DFT results

In experiments on Bi2SiO5 (Cmc21), the static permittivity is 30 (orthorhombic). With PBEsol, we obtain for Bi2SiO5 (bismuth metasilicate) [Cmc2_1] a static relative permittivity of 31.

Calculations on Zr2C (dizirconium carbide) [P-3m1] (lattice parameters set to Ta2C values) with r2SCAN yield an average nearest-neighbor distance of 2.200 Å and a ⟨d⟩ from the Zr site to its 3 NNs of 2.200 Å.